{"formula": "amorphous In-Ga-Zn-O (In:Ga:Zn = 1:1:2)", "case": "O atom (neighbours Zn at 1.88 Å (which has 4 O), Zn at 1.88 Å (4 O), Zn at 1.94 Å (4 O); 3.63 Å from the defect) at an O vacancy with one H 4.8 Å away (charge -1; as H on metal; the missing O was bonded to 1 In and 2 Zn; the metals nearest to the vacant site are In at 1.4 Å, Zn at 2.0 Å, Zn at 2.5 Å, Zn at 3.1 Å and Zn at 3.3 Å)", "xc": "r²SCAN", "remark": "such values missed their lab check; a learned potential made the glass; metals trap two of the electrons, and in HSE06 such forms are almost never as stable as charge +1", "¹⁷O quadrupole coupling constant (C_Q) [MHz]": 4.77, "electric field gradient asymmetry parameter": 0.57}
{"formula": "intermediate in the aqueous cleavage of the Si-B bond of SiH2(OH)-BH3⁻ (a cluster model of boron-doped silicon) by NH2O⁻", "case": "3 further explicit waters, etchant at 1 mol/L, direct path with no adduct; at this point: with the bond whole", "xc": "B3LYP-D4/C-PCM", "remark": "continuum solvation is poor at so high a charge", "Si–B distance to the leaving group [Å]": 2.466}
{"formula": "amorphous In-Ga-Zn-O (In:Ga:Zn = 1:4:1)", "case": "Zn atom (neighbours O at 1.91, 2.18, 2.34 and 2.38 Å; H at 1.72 Å; nearest metal Ga at 2.97 Å; 1.72 Å from the defect) at an O vacancy holding one H (charge -1; as H on metal; the missing O was bonded to 1 In, 1 Ga and 1 Zn; nearest metals Zn at 2.2 Å, Ga at 2.2 Å, In at 2.5 Å, Ga at 2.8 Å and Zn at 3.1 Å)", "xc": "LAK on r2SCAN geometries", "remark": "such values missed their lab check; a learned potential made the glass; it may ionize in a larger cell; metals trap two of the electrons, and in HSE06 such forms are almost never as stable as charge +1", "electric quadrupole interaction constant C_Q(⁶⁷Zn) [MHz]": -36.2, "electric field gradient asymmetry parameter": 0.85}
{"formula": "the aqueous cleavage of the Zn-O bond of Zn(OH)(H2O)2-OZn(OH)(H2O)2 (a cluster model of an oxide of In, Ga, Zn or Sn, such as IGZO or ITO) by two HF", "case": "3 further explicit waters, etchant at 1 mol/L, its parts already together, a path on which the metal first binds the new group", "xc": "r2SCAN-D4/SMD//B3LYP-D4", "remark": "this method missed its lab check; includes the metal's uptake of water; the metal may hold too few waters; forms with a further bridge, which can be much lower, were left out", "free-energy change from the separated reactants to the third intermediate at 25 °C (scissile bond intact, incoming non-water group coordinated to the metal) [kJ/mol]": -42.8}